gas-phase dissociative electron attachment e⁻ + InMePh → InPh + CH3⁻; PBE0-D3(BJ)//ωB97X-D3(BJ) (remark: not checked against measurements); thermochemical threshold energy at 0 K 1.15 eV
Pt-Al compound PtAl2 (Fm-3m, cubic), N trapped at a vacancy of Al; RPBE on rescaled r2SCAN geometries (remark: not checked against measurements; a lower, broken-up form of the interstitial isn't counted); log10 of the vacancies per host atom needed to trap half of the N (100 °C) -11.6; log10 of the vacancies per host atom needed to trap half of the N (400 °C) -6.6; log10 of the vacancies per host atom needed to trap half of the N (800 °C) -4.2
reaction Ir(EtCp)(chd)* → Ir(cyclo[C(CHCH3)CHCHCHCH])(chd)* + H* on Ir(111), chd: 1,3-cyclohexadiene; harmonic transition-state theory on RPBE//rev-vdW-DF2 (remark: the reactant is unbound in this method, so this means little); log10 of the forward rate constant in s⁻¹ (200 °C) 6.4; log10 of the forward rate constant in s⁻¹ (300 °C) 7.7; log10 of the forward rate constant in s⁻¹ (400 °C) 8.7
gaseous Nb(NEt2)⁺, quartet, rearranged, cation of: (diethylamido)niobium; ωB97X-D3(BJ); Nb-N distance 1.890 Å
initially bare monoclinic ZrO2 (-111) surface after exchanging 3.0 O nm⁻² for 2 F apiece, removal of one surface atom as ZrF4(g), surface area of 1.33 nm² per cell; r2SCAN+rVV10 (remark: not checked against measurements; an upper bound); removal energy (at the easiest site found, with any ligands taken from the surface) 6.65 eV
the gas-phase reaction LaF3 + NH3 → LaF2(NH2) + HF; ωB97M(2)//PBE0-D3(BJ) (remark: not checked against measurements); reaction enthalpy at 298 K 139.5 kJ/mol
reaction W((CH3)3CN)2(CH3NCH2)(N(CH3)2)* → W((CH3)3CN)2(N(CH3)2)* + CH3NCH2* on Si-terminated tetragonal WSi2(112); harmonic transition-state theory on optB88-vdW//rev-vdW-DF2 (remark: the same calculation in rev-vdW-DF2 missed its lab check on barriers; the surface itself rearranges; the barrier may be too low, as DFT didn't follow the whole path); log10 of the backward rate constant in s⁻¹ (300 °C, per site at unit coverages) 2.7
free pair of neutral silicon and palladium atoms, ΔE = E_pair − ΣE_atom, lowest electronic state identified; scalar-relativistic PBE0 (remark: not checked against measurements); interaction energy (0.2 Å apart) 11490.0 eV; interaction energy (0.25 Å apart) 7046.7 eV; interaction energy (0.3 Å apart) 4645.3 eV; interaction energy (0.35 Å apart) 3238.0 eV; interaction energy (0.4 Å apart) 2294.9 eV; interaction energy (0.45 Å apart) 1641.5 eV
diamond cubic Si, substitutional Be atom (Be_{Si}), charge -1, spin 1/2, about C3v symmetry, nucleus: Si with 4 Si at 2.36 to 2.37 Å, 3.93 Å from the atom with the most spin, mean of 3 alike; PBEsol on HSE06 geometries (remark: probably depends on the cell's size); net spin on the atom (in its Voronoi cell) 0.021 electrons
α-quartz SiO2(0001) with 9.7 OH per nm² before adsorption, all in geminal Si(OH)2 pairs, after taking up 1.4 HCl per nm², removal of one surface atom as H2O(g), surface area of 1.44 nm² per cell; r2SCAN+rVV10 (remark: not checked against measurements; an upper bound); removal energy (at the easiest site found, with any ligands taken from the surface) 0.85 eV
MoO(HCl)NCl2 on Mo/N-terminated β-Mo2N(001); rev-vdW-DF2 (remark: some starts fell apart, so it may be short-lived); Mo-N bond length within the adsorbate 1.78 Å; Mo-O bond length within the adsorbate 1.93 Å
amorphous Al2O3 slab with an areal density of 7.2 OH per nm², etch step *Al + *OH + HF(g) + HF(g) → *Al-F + HF(g) + H2O(g) (HF turning OH into H2O, with a second HF as the proton's relay), surface area of 1.11 nm² per cell; rev-vdW-DF2//r2SCAN+rVV10 (remark: not checked against measurements; one patch of a glass that a learned potential made; the surface is metastable, as it has a lower form); transition-state energy (relative to the separated reactants) -1.15 eV; reverse barrier (from the adsorbed products) 0.43 eV; overall barrier (largest rise from any state to a later one, desorption included) 0.96 eV
MoH2(a) → MoH(a) + H(a) on the Si-terminated (112) face of the tetragonal polymorph of MoSi2; RPBE//rev-vdW-DF2 (remark: the barrier may be too low, as DFT didn't follow the whole path); activation barrier from the adsorbed reactant 0.65 eV
hydrogenated amorphous carbon (a-C:H) with 36% H (modelled as C96H54), one N2 molecule, at one cell's bottleneck, in a ring of 26 C atoms, centred 1.4 Å from the nearest atom of the undisturbed glass, closest contact N to H 1.69 Å; r2SCAN+rVV10 (remark: the glass is a bond-switching model; for the intact gas, which may also react with the glass); length of the hop over the barrier 10.4 Å; largest net move of an atom of the glass in the hop over the barrier 0.0 Å; barrier of that single hop from its shallower side (at coarser settings) 2.58 eV; barrier of that single hop from its deeper side (at coarser settings) 2.58 eV
electron-attachment-induced fragmentation of vapor-phase RhOCl into RhO⁻ and neutral Cl; r2SCAN-D4//ωB97X-D3(BJ) (remark: not checked against measurements); thermochemical threshold energy at 0 K 1.95 eV
zinc indium gallium oxide (ZnInGaO4) (R3m, rhombohedral), Nb incorporated on the Ga sublattice (Nb_{Ga}), ordered approximant, 1e20 defects/cc, each with charge +2, excl. free-carrier scattering, directional avg.; r2SCAN + T-matrix and Boltzmann transport (remark: this method missed its lab check on dopants that give free carriers; the real, disordered material conducts heat much less well); lattice thermal conductivity at 300 K (with only the defect's mass change) 24.5 W/(m K)